Calculated properties

HSE12 run on monoclinic Hf₂ZrSnS₈ (C2/m, monoclinic) finished: calculated bandgap = 1.8 eV
DFT-HSE06 run on trigonal RuCoCu (P3̄m1, trigonal) finished: calculated bandgap = 0.0 eV
DFT-r2SCAN run on tetragonal Pd₅HgSe (P4/mmm, tetragonal) finished: calculated bandgap = 0.0 eV
DFT-HSE06 run on trigonal Cs₂CoSeSF (P3m1, trigonal) finished: calculated bandgap = 2.0 eV
DFT-PBEsol run on tetragonal Ba₂UCuO₆ (I4/m, tetragonal), (1 0 0) face, 8.5 Å film (remark: doubtful: the gap is so narrow that the bands may be crossed or inverted) finished: calculated bandgap = 0.0 eV
HISS run on tetragonal MoRu₃Al₂ (P4/mmm, tetragonal), (1 1 0) face, 8.4 Å film finished: calculated bandgap = 0.0 eV
DFT-HSE06 run on monoclinic Lu₄S₅O₃ (Cm, monoclinic) finished: calculated bandgap = 3.4 eV
PBEsol+D3 run on orthorhombic Sb₄SiSe₄S₄ (Imm2, orthorhombic) finished: calculated bandgap = 0.6 eV
DFT-HSE06 run on AuIn (Cmcm) finished: calculated bandgap = 0.0 eV; vs experiment: AuIn (phase not stated): band gap = 0 eV (a metal, no gap)
mBEEF run on monoclinic AcCN₂F (P2₁/m, monoclinic), (0 1 0) face, 6.2 Å film finished: calculated bandgap = 3.8 eV
HSE12s run on hexagonal Ni₂SnSb (P6̄m2, hexagonal), (112̄0) face, 5.9 Å film finished: calculated bandgap = 0.0 eV
DFT-HSE06 run on orthorhombic Y₂Al₃ (Cmcm, orthorhombic) finished: calculated bandgap = 0.0 eV
HSEsol+SOC run on tetragonal Pt₈Cu₃Ag (P4̄m2, tetragonal) finished: calculated bandgap = 0.0 eV
HISS run on tetragonal YTi₂Ga₂ (I4/mmm, tetragonal), (1 0 0) face, 8.0 Å film finished: calculated bandgap = 0.0 eV
DFT-HSE06 run on hexagonal PtAg₅ (P6̄2m, hexagonal), (101̄0) face, 17.0 Å film finished: calculated bandgap = 0.0 eV
DFT-HSE06 run on tetragonal In₂AsBi (I4̄2d, tetragonal), (1 1 0) face, 6.9 Å film finished: calculated bandgap = 0.6 eV
HISS run on rhombohedral Co₂AgSn₄ (R3̄m, rhombohedral) finished: calculated bandgap = 0.0 eV
HLE17 run on GaAl2As3 (Cmc21), (010) surface, 10.4 Å film finished: calculated bandgap = 1.9 eV
DFT-HSE06 run on BaZnTiSe₄, (100)-oriented film, about 12 Å thick (on the ordered crystal's own axes) finished: calculated bandgap = 2.6 eV
DFT (LDA) run on monoclinic Cd₂HgSe₂Te (Cm, monoclinic) finished: calculated bandgap = 0.0 eV
HSE06@PBE run on hexagonal PbCdSe₂ (P6₃mc, hexagonal), (101̄0) face, 11.0 Å film finished: calculated bandgap = 2.0 eV
DFT-HSE06 run on tetragonal Cs₅AuO₂Te (P4/mmm, tetragonal) finished: calculated bandgap = 2.2 eV
HISS run on trigonal UBi₂O₆ (P3̄m1, trigonal) finished: calculated bandgap = 3.9 eV
DFT-HSE06 run on LuVO₄, (001)-oriented film, about 8 Å thick (on the ordered crystal's own axes), with Se for the outermost O finished: calculated bandgap = 0.0 eV